Computed values

| crystal | system | functional | remark | segregation energy relative to the equivalent site in bulk Al3Sc (negative if bound), most stable site [eV] |
|---|---|---|---|---|
| symmetric (210)[001] tilt GB (Σ = 5) in L1_2-phase Al3Sc decorated with C interstitials | number of solute atoms per unit GB area = 0.89 nm⁻² | RPBE | not checked against measurements | -0.34 |